Simulation summary

According to PBEsol, lithium niobate [P-1] has an ε∞ (isotropic average) of 4.199 and a direction-averaged n(0) of 2.049. As measured, LiNbO3 (R3c) has an electronic permittivity of 4.5 (single crystal, at 1060 nm, square of refractive index at 1.06 um) and a refractive index of 2.214 (single crystal, at 633 nm).

At the PBEsol level, CdIn2SnO6 [R-3] (remark: doubtful) shows an ε∞ (isotropic average) of 4.921 and a direction-averaged n(0) of 2.218.

According to PBEsol, Ca2AsN3 [Cmc21] has an ε∞ (isotropic average) of 4.993 and a direction-averaged n(0) of 2.235.

At the r2SCAN level, KGeF3 [P21/m] shows an ε∞ (isotropic average) of 2.314 and a direction-averaged n(0) of 1.521.

At the r2SCAN level, Ag3ScAs2O8 [C2/m] (under uniaxial strain of +3% in the [010] direction, other dimensions fixed) shows an ε∞ (isotropic average) of 4.045 and a direction-averaged n(0) of 2.011.

At the PBEsol level, KInS3 [Cmc21] (remark: doubtful) shows an ε∞ (isotropic average) of 9.771 and a direction-averaged n(0) of 3.126.

At the r2SCAN level, PbSn7O12 [P1] (remark: doubtful) shows an ε∞ (isotropic average) of 7.275 and a direction-averaged n(0) of 2.697.

At the HLE16 level, ordered SrSe0.8Te0.2 [Immm] shows an ε∞ (isotropic average) of 4.289 and a direction-averaged n(0) of 2.071.